When the O self-interstitial in hexagonal La₂O₃ (net charge +1, spin state S = 1/2, defect symmetry ~Ci) is calculated with DD-PBE0 on HSE06 geometries (remark: this charge is never the stable one), the spin population summed over all La atoms is 0.01 electrons and the spin population summed over all O atoms is 0.98 electrons.